{"compound": "triclinic BaCu2Sb2Se6", "space_group": "P-1", "system": "(010) surface plane, film 20.4 angstroms in thickness", "method": "r²SCAN", "surface energy [J/m²]": 0.08}
{"compound": "V5W4Ru", "space_group": "P4/mmm", "system": "(101) surface, 8.9 Å film", "method": "HSE06", "remark": "doubtful: it includes the strain energy of another functional's geometry", "surface energy [J/m²]": 3.72}
{"compound": "hexagonal Co2AgAl", "space_group": "P-6m2", "system": "(11-20) surface plane, film 6.7 angstroms in thickness", "method": "r²SCAN", "surface energy [J/m²]": 1.47}
{"compound": "rhombohedral MgHfSn2", "space_group": "R-3m", "system": "(11-20) surface plane, film 8.3 angstroms in thickness", "method": "r²SCAN", "surface energy [J/m²]": 0.87}
{"compound": "monoclinic TiAl6", "space_group": "C2/m", "system": "(100) surface plane, film 9.5 angstroms in thickness", "method": "HSEsol", "remark": "doubtful: it includes the strain energy of another functional's geometry", "surface energy [J/m²]": 1.09}
{"compound": "In4AlN5", "space_group": "I-4m2", "system": "(100) surface, 5.1 Å film", "method": "HSE12", "remark": "doubtful: it includes the strain energy of another functional's geometry", "surface energy [J/m²]": 1.70}
{"compound": "MnAu4Ag", "space_group": "P4/mmm", "system": "(101) surface, 9.4 Å film", "method": "HSE06", "remark": "not the ground state; doubtful: it includes the strain energy of another functional's geometry", "surface energy [J/m²]": 1.14}
{"compound": "monoclinic Eu5Pd2", "space_group": "C2/c", "system": "(001) surface plane, film 7.6 angstroms in thickness", "method": "PET-OMat-S (machine-learned potential)", "surface energy [J/m²]": 0.60}
{"compound": "tetragonal CaMg5La4", "space_group": "P4/mmm", "system": "(110) surface plane, film 11.1 angstroms in thickness", "method": "r²SCAN", "surface energy [J/m²]": 0.78}
{"compound": "SrPdZnSn2", "space_group": "P4/nmm", "system": "(100) surface, 6.8 Å film", "method": "MACE-MPA-0 (machine-learned potential)", "surface energy [J/m²]": 0.68}
{"compound": "monoclinic LaZrNbN3", "space_group": "P21/m", "system": "(100) surface plane, film 11.2 angstroms in thickness", "method": "PBEsol", "surface energy [J/m²]": 2.25}
{"compound": "tetragonal Pb2Sn2SSe3", "space_group": "P4mm", "system": "(110) surface plane, film 11.9 angstroms in thickness", "method": "PBEsol", "surface energy [J/m²]": 0.21}
{"compound": "hexagonal YSc2Al6", "space_group": "P6/mmm", "system": "(10-10) surface plane, film 6.7 angstroms in thickness", "method": "HSE12s", "remark": "doubtful: it includes the strain energy of another functional's geometry", "surface energy [J/m²]": 1.35}
{"compound": "monoclinic ScBiS2", "space_group": "C2/c", "system": "(010) surface plane, film 7.3 angstroms in thickness", "method": "r²SCAN", "surface energy [J/m²]": 0.53}
{"compound": "orthorhombic LiRuO3", "space_group": "Pnma", "system": "(001) surface plane, film 10.0 angstroms in thickness", "method": "PBEsol", "surface energy [J/m²]": 1.08}
{"compound": "cubic K2MnH6", "space_group": "Fm-3m", "system": "(110) surface plane, film 11.4 angstroms in thickness", "method": "MS0", "remark": "doubtful: it includes the strain energy of another functional's geometry", "surface energy [J/m²]": 0.22}
{"compound": "tetragonal Ta2WMn", "space_group": "P4/mmm", "system": "(110) surface plane, film 8.8 angstroms in thickness", "method": "r²SCAN", "remark": "doubtful: a missing or small moment may come from starting with too little spin, or none", "surface energy [J/m²]": 3.10}
{"compound": "orthorhombic Y2Rh2Zn", "space_group": "Immm", "system": "(100) surface plane, film 10.2 angstroms in thickness", "method": "vdW-DF-cx", "remark": "doubtful: it includes the strain energy of another functional's geometry", "surface energy [J/m²]": 1.65}
{"compound": "rhombohedral Rb2HfCl6", "space_group": "R-3", "system": "(10-11) surface plane, film 11.6 angstroms in thickness", "method": "PBEsol", "surface energy [J/m²]": 0.06}
{"compound": "FeIr2", "space_group": "C2/m", "system": "(100) surface, 18.6 Å film", "method": "MACE-MPA-0 (machine-learned potential)", "remark": "not the ground state", "surface energy [J/m²]": 2.85}
{"compound": "trigonal BaYPt2P2", "space_group": "P-3m1", "system": "(11-20) surface plane, film 6.2 angstroms in thickness", "method": "r2SCAN+D3(BJ)-ATM+SOC", "surface energy [J/m²]": 1.35}
{"compound": "rhombohedral KGdTe2", "space_group": "R-3m", "system": "(11-20) surface plane, film 8.9 angstroms in thickness", "method": "HSE12", "remark": "doubtful: it includes the strain energy of another functional's geometry", "surface energy [J/m²]": 0.47}
{"compound": "TlSe-type InGaSe2", "space_group": "I4/mcm", "system": "(100) surface plane, film 12.1 angstroms in thickness", "method": "LDA", "surface energy [J/m²]": 0.26}
{"compound": "hexagonal La3Rh2CuIn3", "space_group": "P-62m", "system": "(10-10) surface plane, film 6.5 angstroms in thickness", "method": "r²SCAN", "surface energy [J/m²]": 1.07}
{"compound": "Ti2PdN", "space_group": "R-3m", "system": "(11-20) surface, 5.9 Å film", "method": "MACE-MPA-0 (machine-learned potential)", "surface energy [J/m²]": 1.88}
{"compound": "tetragonal Ti2NbGe2", "space_group": "P4/mbm", "system": "(100) surface plane, film 13.6 angstroms in thickness", "method": "LDA", "remark": "doubtful: it includes the strain energy of another functional's geometry", "surface energy [J/m²]": 2.67}
{"compound": "cubic Te", "space_group": "Pm-3m", "system": "(110) surface plane, film 8.9 angstroms in thickness", "method": "PBEsol", "surface energy [J/m²]": 0.37}
{"compound": "MgPtIn", "space_group": "I4mm", "system": "(100) surface, 13.9 Å film", "method": "HSE06", "remark": "doubtful: it includes the strain energy of another functional's geometry", "surface energy [J/m²]": 1.21}
{"compound": "tetragonal Hf2PdCu2", "space_group": "P4/mbm", "system": "(100) surface plane, film 3.4 angstroms in thickness", "method": "r2SCAN+D3(BJ)-ATM", "surface energy [J/m²]": 2.15}
{"compound": "orthorhombic Mn3Pt2Ni5", "space_group": "Pmmm", "system": "(110) surface plane, film 6.3 angstroms in thickness", "method": "r²SCAN", "surface energy [J/m²]": 1.87}
{"compound": "trigonal Ge3SeTe2", "space_group": "P3m1", "system": "(11-20) surface plane, film 6.1 angstroms in thickness", "method": "PET-MAD-S 1.6 (machine-learned potential)", "surface energy [J/m²]": 0.42}
{"compound": "PdFeOTe", "space_group": "P4/nmm", "system": "(100) surface, 7.7 Å film", "method": "HSE06", "remark": "doubtful: it includes the strain energy of another functional's geometry", "surface energy [J/m²]": 0.64}